{"formula": "FeSi-type AlPd", "case": "(110)-oriented surface, film thickness 13.7 Å", "xc": "r2SCAN", "mean nearest-neighbour distance [Å]": 2.533, "slab thickness between the outermost nuclei [Å]": 12.99, "minimum distance between any two atoms [Å]": 2.493}
{"formula": "BiCePt", "sg": "F-43m", "case": "(110)-oriented surface, film thickness 9.6 Å", "xc": "PBEsol", "mean nearest-neighbour distance [Å]": 2.816, "slab thickness between the outermost nuclei [Å]": 7.462, "minimum distance between any two atoms [Å]": 2.713}
{"formula": "GeS3Sn", "sg": "P21/c", "case": "nanosheet, 1L", "xc": "r2SCAN+rVV10", "mean nearest-neighbour distance [Å]": 2.289, "thickness excluding van der Waals radii [Å]": 7.280, "cell length a [Å]": 6.798, "lattice constant b [Å]": 10.50}
{"formula": "BiCsRbTl", "case": "thin film exposing the (010) face, ~9 Å thick, indexed on the ordered crystal's axes, outermost Rb replaced by Na", "xc": "PBEsol", "mean nearest-neighbour distance [Å]": 3.290, "thickness excluding van der Waals radii [Å]": 8.520, "minimum distance d_min from a substitution site to any atom in the rest of the slab [Å]": 3.034}
{"formula": "RbTlI2", "sg": "R-3m", "case": "(10-10) surface, 7.2 Å film", "xc": "r2SCAN", "mean nearest-neighbour distance [Å]": 3.385, "slab thickness between the outermost nuclei [Å]": 7.090, "minimum distance between any two atoms [Å]": 3.167}
{"formula": "AgCuW", "sg": "I4mm", "case": "(100)-oriented surface, film thickness 10.9 Å", "xc": "r2SCAN", "mean nearest-neighbour distance [Å]": 2.581, "slab thickness between the outermost nuclei [Å]": 9.670, "minimum distance between any two atoms [Å]": 2.420}
{"formula": "AlCoTa4", "sg": "P4/mcc", "case": "(101)-oriented surface, film thickness 7.8 Å", "xc": "r2SCAN", "mean nearest-neighbour distance [Å]": 2.515, "slab thickness between the outermost nuclei [Å]": 6.433, "minimum distance between any two atoms [Å]": 2.355}
{"formula": "CaGaPt2Si", "sg": "P4/nmm", "case": "(100)-oriented surface, film thickness 8.3 Å", "xc": "r2SCAN", "mean nearest-neighbour distance [Å]": 2.550, "slab thickness between the outermost nuclei [Å]": 6.494, "minimum distance between any two atoms [Å]": 2.347}